First-principles data

We ran DFT (r2SCAN) on a lithium atom occupying a germanium lattice site (site 1 of 2) in Ge3N4 [P31c] (1 in 12) and found that its substitutional energy is 4.96 eV.
We ran OFR2 on a vanadium atom occupying a phosphorus lattice site in Ag3PS4 [Pmn21] (1 in 4) (remark: doubtful: it includes the strain energy of another functional's geometry) and found that its substitutional energy is -1.79 eV.
We ran hybrid DFT (HSE06) on an iridium atom occupying a copper lattice site in Cu3Au-type Cu3Pd (1 in 24) (remark: doubtful: it includes the strain energy of another functional's geometry) and found that its substitutional energy is 1.25 eV.
When a carbon atom occupying a phosphorus lattice site (site 2 of 2) in Al6GaP4As3 [Imm2] (1 in 8) is calculated with r2SCAN+D3(BJ), the substitutional energy is 2.52 eV.
When an yttrium atom occupying a scandium lattice site (site 1 of 3) in Sc5SiS5 [C2/m] (1 in 20) is calculated with DFT-PBEsol, the substitutional energy is -0.05 eV.
When a germanium atom occupying a tin lattice site in SnGa2MgN4 [I-42m] (1 in 4) is calculated with DFT-PBEsol, the substitutional energy is -0.96 eV.
We ran PET-OMat-S (machine-learned potential) on a mercury atom occupying a gold lattice site (next to 4 Ag and 8 Au) in Ag4Au5 [I4/mmm] (1 in 15) and found that its substitutional energy is 0.26 eV.
We ran MS-B86bl on a copper atom occupying a tin lattice site in SnMg3Se4 [I-42m] (1 in 5) (remark: doubtful: it includes the strain energy of another functional's geometry) and found that its substitutional energy is 0.18 eV.